First-principles data

Compound	Symmetry	System	Theory	Remark	Result
ordered CdSe<sub>0.5</sub>Te<sub>0.5</sub>	P4/nmm	-1.5% uniaxial strain along [100]	r2SCAN	-	computed band gap 0.00 eV
Zn<sub>2</sub>Al<sub>3</sub>	P-3m1	-	r2SCAN	-	density 4.074 g/cm³; mean distance to the nearest neighbour 2.578 Å; lattice constant a 4.158 Å; lattice constant c 5.761 Å; mean distance from the Zn site to its 8 nearest neighbours 2.675 Å
YCo<sub>2</sub>As<sub>2</sub>	I4/mmm	-	LDA	-	density of states within about 0.2 eV of the Fermi level 0.565 states/eV per atom; spin polarisation near the Fermi level -16.66 %; shear modulus (Hill average) 74.79 GPa; Young's modulus (Hill average) 191.8 GPa; elastic constant C11 254.6 GPa; elastic constant C12 80.77 GPa
Pb<sub>2</sub>BiNbO<sub>6</sub>	C2/m	-	SevenNet-0 (machine-learned potential)	-	lowest optical phonon at the zone centre (negative if imaginary) -71.18 cm⁻¹
Pt3Rh2Al	Cmmm	-	SevenNet-0 (machine-learned potential)	without LO-TO splitting	highest zone-center phonon 275 cm-1
Au<sub>2</sub>PbSb	P4/mmm	on the lattice of Au2SnSb	optB88-vdW	-	density of states within about 0.2 eV of the Fermi level 0.447 states/eV per atom; mean Fermi velocity 10.96 10⁵ m/s
Co<sub>7</sub>AgCuSn<sub>3</sub>	Imm2	-	HSE06	-	magnetic moment 1.10 μB/atom
In<sub>2</sub>GaSe<sub>2</sub>S	P3m1	-	r2SCAN50	-	computed smallest direct gap 3.576 eV